DFT results

Q: What does DFT (r2SCAN) give for KRbSnI<sub>6</sub> (space group Pc)?
A: The mean bond length at the K site for 8-fold coordination is 3.766 angstrom and the mean bond length at the Rb site for 8-fold coordination is 3.815 angstrom.

Q: What does PET-OMat-S (machine-learned potential) give for a neutral Mg interstitial in Mg2Cd3HgTe6 (space group P-4m2) (24-atom cell, from the pure elements)?
A: The formation energy E<sub>f</sub> is -0.30 eV.